HISS run on Si dangling bond with two Si and one O back bonds near the Si(001)/HfO2 interface, 0.6 Å into the Si from interface 2, the lower (001) face of Si against HfO2, total charge 0, reaction: Si• + H2O → Si-OH + H (remark: one path at one site in one model; the released atom ends up bonded, not free; an end point may not be fully relaxed; not checked against measurements) finished: energy change from the isolated neutral dangling bond and gaseous H2O to the final state = -0.69 eV
r²SCAN+rVV10 run on wurtzite-type Zn0.67Mg0.33O containing Si at 2.08% of cation sites and charge-balancing cation vacancies at 2.08% of cation sites, stress-free, one quasi-random Zn30Mg16SiO48 cell, uniform polarization reversal through the layered hexagonal structure (remark: not checked against measurements) finished: ferroelectric switching energy barrier = 43.7 meV per formula unit, energy of the switched state relative to the initial state, with the dopant sites unchanged = 0.9 meV per formula unit, Ps = ΔP/2 along the c axis = 81.9 μC cm⁻²